Calculated properties

gaseous SiHFBr⁺, singlet, cation of: bromofluorosilyl radical
functional: ωB97X-D3(BJ)
zero-point vibrational energy (ZPVE): 0.344 eV

bare Ru(0001), reaction Ru(EtCp)(dmpd) → C14H19Ru* + H* (by C-H scission; Ru(EtCp)(dmpd) = (2,4-dimethylpentadienyl)(ethylcyclopentadienyl)ruthenium) at a full inhibitor layer of bis(dimethylamino)dimethylsilane (bound by SiMe2(NMe2)2 → SiC6H17N2* + ½ H2; 1.9 per nm²), 1.57 nm² cell, gas at 10 Pa
functional: transition-state theory on rev-vdW-DF2//r2SCAN+rVV10
remark: not checked against measurements; an unconfirmed saddle; the inhibitors move aside, over an unknown barrier; with estimated vibrations
Arrhenius activation energy of the reaction from the adsorbed state at 250 °C: 0.92 eV
lg(k/s⁻¹) for the reaction starting from the adsorbed state, 250 °C: 5.1
log10(k_rev/s⁻¹) at 250 °C: 7.0
log10 of the fraction of impinging molecules that react at 250 °C: -8.4

a single Cu adatom on Rh(100)
functional: GGA-PBEsol
remark: the same calculation in r2SCAN+rVV10 missed its lab check on barriers
adatom migration barrier for hopping in the most favorable direction: 0.675 eV

pristine Cu(111), reaction RuCp2 → C10H9Ru* + H* (by C-H scission; RuCp2 = bis(cyclopentadienyl)ruthenium), supercell area 0.88 nm², p_gas = 10 Pa
functional: transition-state theory on optB88-vdW//r2SCAN+rVV10
remark: r2SCAN+rVV10 missed its lab check on sticking probabilities
Arrhenius activation energy of the reaction from the adsorbed state at 250 °C: 0.94 eV
lg(k/s⁻¹) for the reaction starting from the adsorbed state, 250 °C: 3.2
log10(k_rev/s⁻¹) at 250 °C: 6.5
log10 of the fraction of impinging molecules that react at 250 °C: -7.0

niobium arsenide (NbAs) (I41md, tetragonal), isolated 0.69 nm thick (100) slab, 4 atomic planes, ordered array of 2.4 H adatoms per nm² on the upper surface, at 300 K, current flow in the [010] direction
functional: PBEsol + non-self-consistent spin-orbit coupling on rescaled r2SCAN geometries
remark: not checked against measurements; a slightly lower magnetic state may exist; for the clean film: a slightly lower magnetic state may exist
ballistic conductance relative to the clean film along the same crystal direction: 0.801

silicon (Si), nearest-neighbor Bi(Si)–N(i) pair, charge state +1, Cs symmetry
functional: HSE06 at r2SCAN's lattice
average distance between the defect N and its 3 neighbouring Si atoms in a supercell of 64 lattice sites sampled at a single k-point: 1.731 Å

gas-phase dissociative ionization e⁻ + SnH3(SiMe3) → SnH2(SiMe3)⁺ + H + 2 e⁻
functional: r2SCAN-D4//ωB97X-D3(BJ)
remark: not checked against measurements
reaction threshold energy from thermochemistry at 0 K: 9.74 eV

pristine Mo(110), reaction [C6H5N]H* + GaMe3 → [C6H5N]GaMe2* + CH4 (GaMe3 = trimethylgallium) at a full inhibitor layer of aniline (bound by aniline → C6H6N* + ½ H2; 2.6 per nm²), lateral cell area: 1.54 nm²
functional: r2SCAN+rVV10
remark: not checked against measurements
E_TS relative to the separated reactants: 0.79 eV
activation energy E_a referenced to the adsorbed state: 1.50 eV
E(adsorbed products) − E(separated reactants): -0.84 eV
ΔE_rxn (separated reactants → separated products): -0.67 eV

Ge–H bond cleavage in GeH3-H by OH⁻ in aqueous solution, 3 added explicit waters, c(etchant) = 1 mol/L, along the associative path
functional: DLPNO-CCSD(T)/CBS//B3LYP-D4 plus ωB97M-V/SMD solvation
remark: this method missed its lab check; in ωB97M-V/SMD it lies below a neighboring minimum, so is no barrier from that side
G_rel of the 1st TS (forming Ge–O bond, 25 °C, zero at separated reactants): 111.2 kJ mol⁻¹

gas-phase abstraction TiCpCl3 + SiH3 → TiCpCl2 + SiH3Cl
functional: ωB97M-V//ωB97X-D3(BJ)
Eckart-barrier tunneling enhancement factor at the highest saddle point at 100 °C: 1
Eckart-barrier tunneling enhancement factor at the highest saddle point at 200 °C: 1
Eckart-barrier tunneling enhancement factor at the highest saddle point at 300 °C: 1
Eckart-barrier tunneling enhancement factor at the highest saddle point at 400 °C: 1

α-cristobalite SiO2(101) with a surface chlorine density of 4.9 nm⁻², etch step (*O)3SiCl + HF(g) + HF(g) → (*O)3SiF + HCl(g) + HF(g) (HF replacing Cl, with a second HF as the proton's relay), periodic slab with a lateral area of 1.63 nm²
functional: HSE06-D3(BJ)//r2SCAN+rVV10 with a CCSD(T) cluster correction
remark: not checked against measurements
co-adsorption energy of the two reactant molecules (negative if bound): -0.43 eV
ΔE (separated reactants → separated products): -0.53 eV
energy change on forming the adsorbed products from the separated reactants: -0.96 eV
E_des (both gaseous products together): 0.43 eV

amorphous-phase HfSiO4, reaction Hf-O + H2O → Hf-OH + H-O of one molecule with one Hf-O bond, one bond chosen for a low-lying TS, d(Hf–O) = 2.1 Å, ∠Hf–O–Hf = 97° and 108° from this bond, 5 O on the attacked Hf, 3 Hf on the leaving O
functional: PBE0-D3(BJ) on r2SCAN+rVV10 geometries
remark: a learned potential made the glass
calculated E_g(Γ) before the molecule arrives: 6.72 eV
calculated E_g (supercell, Γ, pre-reaction complex): 6.79 eV

the reaction SiFI2* → SiI2* + F* on Ni-terminated δ-Ni2Si(100) (axes b < a < c)
functional: harmonic transition-state theory on RPBE//rev-vdW-DF2
decadic logarithm of the forward rate coefficient in s⁻¹ at 200 °C: -2.9
decadic logarithm of the forward rate coefficient in s⁻¹ at 300 °C: -0.1
decadic logarithm of the forward rate coefficient in s⁻¹ at 400 °C: 1.9

aqueous [Cu(C2H2N3)(H2O)4]⁺, square pyramidal, doublet, ligand bound by 1 ring N; ligand, in any protonation state: 1,2,3-triazole
functional: B3LYP-D4/C-PCM with 12 explicit outer waters
mean Cu–N_ring bond distance: 1.962 Å
⟨r(Cu–OH2)⟩: 2.085 Å
no. of H-bonds donated to outer H₂O: 6
number of H-bonds accepted by the solute from the outer waters: 3

the gas-phase dissociative ionization e⁻ + SiBr(OMe)3 → Si(OMe)3⁺ + Br + 2 e⁻
functional: PBE0-D3(BJ)//ωB97X-D3(BJ)
remark: not checked against measurements
reaction threshold energy from thermochemistry at 0 K: 10.51 eV

gas-phase dissociative electron attachment e⁻ + In(hfac) → In + hfac⁻, hfac: hexafluoroacetylacetonato
functional: ωB97M-V//ωB97X-D3(BJ)
remark: not checked against measurements
reaction threshold energy from thermochemistry at 0 K: 0.23 eV

InGaZnO4 (amorphous, quench rate = 270 K/ps), Zn atom (neighbours O at 1.91, 1.99 and 2.03 Å; H at 1.69 Å; nearest metal In at 3.05 Å; 1.69 Å from the defect) at an O vacancy holding two H (charge +2; as one H on metal and a hydroxyl; the missing O was bonded to 1 In, 1 Ga and 2 Zn; nearest metals Ga at 1.8 Å, Zn at 2.1 Å, In at 2.3 Å, Zn at 2.5 Å and Zn at 3.3 Å)
functional: HSE06 ΔSCF on r2SCAN geometries
remark: not checked against measurements; a learned potential made the glass; without the cell's charged background, about 0.2 eV higher per unit of positive charge
ΔBE(Zn 2p) relative to the Zn mean in the defect-free film: 0.31 eV

gaseous TaI4, name: tantalum tetraiodide
functional: ωB97M-V without VV10//ωB97X-D3(BJ)
dipole moment μ: 0.00 D

bare W(110) versus amorphous HfO2 with 6.7 OH per nm², initial uptake of tetrakis(dimethylamido)hafnium after the inhibitor chlorotrimethylsilane (100 Pa; a full layer wherever it stays), precursor at 10 Pa
functional: transition-state theory on r2SCAN+rVV10 (no better than guessing on published processes)
remark: this method missed its lab check on sticking probabilities; first steps on ideal surfaces, not a film's selectivity; one patch of a glass that a learned potential made; the limits are for a further step that takes 1 s or no time; this approach missed its lab check on selectivity; uptake on HfO2 is rough; uptake on W(110) may be too high
lower bound on log10(r_uptake on W(110) / r_uptake on HfO2) at 150 °C: -4.1
lower bound on log10(r_uptake on W(110) / r_uptake on HfO2) at 250 °C: -3.2
upper bound for the uptake rate on W(110) relative to that on HfO2, as log10, at 150 °C: 8.8
upper bound for the uptake rate on W(110) relative to that on HfO2, as log10, at 250 °C: 7.8

free-standing single layer of 1T-HfS2 with one Hf atom missing
functional: HSE06 hybrid DFT
remark: such values missed their lab check
trap level E_t − E_v (0/2-): 1.65 eV
trap depth E_c − E_t (0/2-): 0.54 eV
(0/-2) charge transition level relative to the vacuum level: -5.41 eV

(3 NH2 + 1 NH3) per 4 top Al atoms on AlN(0001), reaction N-H* + Ru(EtCp)2 → N-Ru(EtCp)* + EtCpH (Ru(EtCp)2 = bis(ethylcyclopentadienyl)ruthenium), lateral cell area: 1.00 nm²
functional: rev-vdW-DF2//r2SCAN+rVV10
remark: r2SCAN+rVV10 missed its lab check on barriers; a lower path may exist; crowded by its periodic images; the polar slab has an unscreened field
activation energy E_a referenced to the adsorbed state: 3.50 eV

gaseous GaCl3(CO)
functional: PBE0-D3(BJ)
Ga-L bond length (L bound through Cl): 2.125 Å
Ga-L bond length (L bound through C): 2.312 Å
IAO partial charge of the central Ga atom: 0.73 e
Bader charge of the central Ga atom: 1.65 e

B + Zr system (two neutral atoms in free space), classical trajectories on the repulsive branch of the lowest potential curve found, at the stated c.m. energy
functional: scalar-relativistic LDA
remark: not checked against measurements
MTCS at 100 eV: 2.35 Å²
MTCS at 300 eV: 1.33 Å²
MTCS at 1000 eV: 0.599 Å²
MTCS at 3000 eV: 0.251 Å²

Al + Zr system (two neutral atoms in free space), lowest state found, impact parameter b = 0, vs. E_cm
functional: scalar-relativistic LDA
remark: not checked against measurements
minimum approach distance at an energy of 1 eV: 1.851 Å
minimum approach distance at an energy of 3 eV: 1.738 Å
minimum approach distance at an energy of 10 eV: 1.531 Å
minimum approach distance at an energy of 30 eV: 1.290 Å
minimum approach distance at an energy of 100 eV: 1.008 Å
minimum approach distance at an energy of 300 eV: 0.734 Å